First-principles data

manganese aluminum in Imma (no spin) was studied in DFT-HSE06 (remark: doubtful: it includes the strain energy of another functional's geometry), where its energy referenced to the solution from a ferromagnetic initial guess equals 1297 meV per Mn atom.
Within HSE06+D3, Kr in Fm-3m is found to have a calculated E_g (direct) of 8.644 eV, a VRH shear modulus G of 0.88 GPa, a VRH Young's modulus of 2.23 GPa, an elastic stiffness coefficient c11 of 2.28 GPa, an elastic stiffness coefficient c12 of 1.30 GPa and an elastic stiffness coefficient c44 of 1.30 GPa. As measured, Kr (solid, Fm-3m) has a band gap of 11.6 eV (single crystal).
Within MACE-MPA-0+D3(BJ) (machine-learned potential), HfBaAs₂O₈ in P3̄m1 is found to have a bulk modulus B of 65 GPa.
Na2Ge2Se5 in P21/c was studied in DFT-PBEsol, where its bulk modulus B equals 13 GPa.
intermetallic CoNiCuAl₂ in P3m1 (at 12 GPa) was studied in DFT-HSE06, where its calculated E_gap equals 0.0 eV.
Within MS2, Y₆AsP₄Bi in C2/m is found to have a calculated E_gap of 0.0 eV.
Within DFT-HSE06, ilmenite-type ZnSnO3 in R-3 (-3% uniaxial strain along [0001], other dimensions held) is found to have an electron band mass of 0.24 m_0.
Within DFT-PBEsol, the manganese nitride Mn₃N in P6₃22 is found to have a volume of 9 Å3/atom.
Within HSE06@PBE, RbTe in Pbam is found to have a calculated E_gap of 1.6 eV.
Zn4SeTe2S in Cm (+1.6% uniaxial strain along [001], other dimensions held) was studied in SG4, where its electron band mass equals 0.11 m_0.
Within DFT (LDA), In2GaPBi2 in I-4m2 is found to have an electronic DOS in a window of about ±0.2 eV centered on the Fermi energy of 0.097 states/eV per atom, a VRH shear modulus G of 22.73 GPa, a VRH Young's modulus of 59.21 GPa, an elastic stiffness coefficient c11 of 83.23 GPa, an elastic stiffness coefficient c12 of 28.06 GPa and an elastic stiffness coefficient c13 of 38.77 GPa.
Within rVV10, C₆H₆N₂O₂Te in P1̄ (at 1 GPa) is found to have an electron band mass of 2.11 m_0.
Ti2NiZn5 in I4/mmm (-1% biaxial strain in the (110) plane) was studied in DFT-r2SCAN, where its electronic DOS in a window of about ±0.2 eV centered on the Fermi energy equals 0.657 states/eV per atom, its energy relative to the unstrained structure equals 1.039 meV atom⁻¹ and its half-trace of the in-plane stress tensor (compression negative) equals -1.235 GPa.
Within DFT-r2SCAN, intermetallic MnCr₃Pt₁₂ in Im3̄m is found to have an electronic DOS in a window of about ±0.4 eV centered on the Fermi energy of 1.041 states/eV per atom, a spin polarisation near the Fermi level of 46.53 %, a VRH shear modulus G of 91.11 GPa, a VRH Young's modulus of 242.2 GPa, an elastic stiffness coefficient c11 of 335.9 GPa and an elastic stiffness coefficient c12 of 186.9 GPa.
Within DFT-r2SCAN, intermetallic Hf₅RhCo₄ in P4/mmm is found to have a formation energy from the elements of -0.4 eV/atom.
Ti4C3Bi in R-3m was studied in RPA@r2SCAN, where its formation energy from the elements equals -0.7 eV/atom.